Calculated properties

We ran ωB97M-V//ωB97X-D3(BJ) on the gas-phase dissociation CF2=CFCH=CH2 → CH2CHCFCF + F (parent molecule: 1,1,2-trifluoro-1,3-butadiene) (remark: not checked against measurements) and found that its 0 K bond dissociation energy is 5.56 eV. We ran B2GP-PLYP-D3(BJ)//ωB97X-D3(BJ) on the gas-phase dissociation Ni(CO)3(NMe3) → Ni(CO)2(NMe3) + CO (remark: not checked against measurements) and found that its 0 K bond dissociation energy is 1.59 eV. We ran ωB97M-V//ωB97X-D3(BJ) on the gas-phase dissociation ZrF4(PMe3) → ZrF3(PMe3) + F (remark: not checked against measurements) and found that its 0 K bond dissociation energy is 6.69 eV. We ran B2GP-PLYP-D3(BJ)//ωB97X-D3(BJ) on the gas-phase dissociation ZrCl2(OEt) → ZrCl2 + OEt (remark: not checked against measurements; a structure keeps a stray imaginary mode) and found that its 0 K bond dissociation energy is 5.38 eV. When the gas-phase dissociation Ti(NMe2)2 → Ti(NMe2) + NMe2 is calculated with B2GP-PLYP-D3(BJ)//ωB97X-D3(BJ) (remark: not checked against measurements; a ground state's spin is unsure), the 0 K bond dissociation energy is 3.62 eV. We ran r2SCAN-D4//ωB97X-D3(BJ) on the gas-phase dissociation SnMeEt → SnMe + C2H5 (remark: not checked against measurements) and found that its 0 K bond dissociation energy is 1.93 eV. When the gas-phase dissociation SiMeCl2 → SiCl2 + CH3 is calculated with ωB97M-V//ωB97X-D3(BJ) (remark: not checked against measurements), the 0 K bond dissociation energy is 1.90 eV. We ran B2GP-PLYP-D3(BJ)//ωB97X-D3(BJ) on the gas-phase dissociation IrCp(chd) → IrCp + chd (chd: 1,3-cyclohexadiene) (remark: not checked against measurements) and found that its 0 K bond dissociation energy is 5.20 eV. When cleavage of the AlH₃–C₂H₄ bond in gas-phase AlH₃(C₂H₄) is calculated with PBE0-D3(BJ)//ωB97X-D3(BJ) (remark: not checked against measurements), the 0 K bond dissociation energy is 0.50 eV. When the gas-phase dissociation GeH3(OMe) → GeH3 + OCH3 is calculated with PBE0-D3(BJ)//ωB97X-D3(BJ) (remark: not checked against measurements), the 0 K bond dissociation energy is 3.49 eV. We ran ωB97M-V//ωB97X-D3(BJ) on the vapor-phase elimination of atomic Cl from HCOCl to give HCO (remark: not checked against measurements) and found that its 0 K bond dissociation energy is 3.54 eV. When the gas-phase dissociation LaCl2(NMe2) → LaCl2 + NMe2 is calculated with CCSD(T)//ωB97X-D3(BJ) (remark: not checked against measurements), the 0 K bond dissociation energy is 3.81 eV. We ran B2GP-PLYP-D3(BJ)//ωB97X-D3(BJ) on the gas-phase dissociation Sc(vinyl)Cl2 → Sc(vinyl)Cl + Cl (remark: not checked against measurements) and found that its 0 K bond dissociation energy is 5.30 eV. When the gas-phase dissociation Ti(NMe2)2(OH)2 → Ti(NMe2)(OH)2 + NMe2 is calculated with B2GP-PLYP-D3(BJ)//ωB97X-D3(BJ) (remark: not checked against measurements), the 0 K bond dissociation energy is 3.25 eV. We ran r2SCAN-D4//ωB97X-D3(BJ) on the gas-phase dissociation Zr(allyl)Cl3 → Zr(allyl)Cl2 + Cl (remark: not checked against measurements) and found that its 0 K bond dissociation energy is 4.42 eV. When the gas-phase dissociation dmbd → CH3C(CH2)CCH2 + CH3 (parent molecule: 2,3-dimethyl-1,3-butadiene) is calculated with ωB97M-V//ωB97X-D3(BJ) (remark: not checked against measurements), the 0 K bond dissociation energy is 3.83 eV. We ran B2GP-PLYP-D3(BJ)//ωB97X-D3(BJ) on the gas-phase dissociation Hdmpd → (CH3)2CCHCCH2 + CH3 (parent molecule: 2,4-dimethyl-1,3-pentadiene) (remark: not checked against measurements) and found that its 0 K bond dissociation energy is 3.66 eV. We ran CCSD(T)//ωB97X-D3(BJ) on the gas-phase dissociation SiMe3(nPr) → SiMe2(nPr) + CH3 (remark: not checked against measurements) and found that its 0 K bond dissociation energy is 3.96 eV. When the gas-phase dissociation Hf(NMe2)2(OMe) → Hf(NMe2)(OMe) + NMe2 is calculated with r2SCAN-D4//ωB97X-D3(BJ) (remark: not checked against measurements), the 0 K bond dissociation energy is 3.98 eV. We ran B2GP-PLYP-D3(BJ)//ωB97X-D3(BJ) on the fragmentation of SI into sulfur and iodine atoms in the vapor phase (remark: not checked against measurements) and found that its 0 K bond dissociation energy is 2.10 eV. When the gas-phase dissociation AlMe2(CF3) → AlMe(CF3) + CH3 is calculated with r2SCAN-D4//ωB97X-D3(BJ) (remark: not checked against measurements), the 0 K bond dissociation energy is 3.29 eV. When the gas-phase dissociation PH(NMe2) → PH + NMe2 is calculated with r2SCAN-D4//ωB97X-D3(BJ) (remark: not checked against measurements), the 0 K bond dissociation energy is 2.74 eV. When cleavage of the CH₃CF₂–CF₃ bond in gas-phase CF₃CF₂CH₃ (parent molecule: 1,1,1,2,2-pentafluoropropane) is calculated with r2SCAN-D4//ωB97X-D3(BJ) (remark: not checked against measurements), the 0 K bond dissociation energy is 3.72 eV. We ran ωB97M-V//ωB97X-D3(BJ) on the vapor-phase elimination of atomic O from MoO₂Cl(OH) to give MoOCl(OH) (remark: not checked against measurements; unsure, as CCSD(T) disagrees) and found that its 0 K bond dissociation energy is 5.98 eV. We ran PBE0-D3(BJ)//ωB97X-D3(BJ) on the gas-phase dissociation Mo(NtBu)2Br → Mo(NtBu)2 + Br (remark: not checked against measurements; a ground state's spin is unsure) and found that its 0 K bond dissociation energy is 4.17 eV. We ran r2SCAN-D4//ωB97X-D3(BJ) on the vapor-phase elimination of atomic Br from COBr to give CO (remark: not checked against measurements) and found that its 0 K bond dissociation energy is 0.34 eV. We ran CCSD(T)//ωB97X-D3(BJ) on the vapor-phase elimination of atomic Cl from TiCl(NH₂)₃ to give Ti(NH₂)₃ (remark: not checked against measurements; some of this molecule's thresholds have a large triples correction) and found that its 0 K bond dissociation energy is 4.63 eV. When the vapor-phase elimination of atomic Br from TiBr₂ to give TiBr is calculated with B2GP-PLYP-D3(BJ)//ωB97X-D3(BJ) (remark: not checked against measurements), the 0 K bond dissociation energy is 4.44 eV. We ran r2SCAN-D4//ωB97X-D3(BJ) on the gas-phase dissociation HfS2 → HfS + S (remark: not checked against measurements) and found that its 0 K bond dissociation energy is 5.11 eV. We ran CCSD(T)//ωB97X-D3(BJ) on the gas-phase dissociation SiMe2(OMe)2 → SiMe(OMe)2 + CH3 (remark: not checked against measurements) and found that its 0 K bond dissociation energy is 4.09 eV. We ran B2GP-PLYP-D3(BJ)//ωB97X-D3(BJ) on the gas-phase dissociation GeCl3(NiPr2) → GeCl2(NiPr2) + Cl (remark: not checked against measurements) and found that its 0 K bond dissociation energy is 3.76 eV. When the gas-phase dissociation OsBr3 → OsBr2 + Br is calculated with ωB97M-V//ωB97X-D3(BJ) (remark: not checked against measurements), the 0 K bond dissociation energy is 2.33 eV.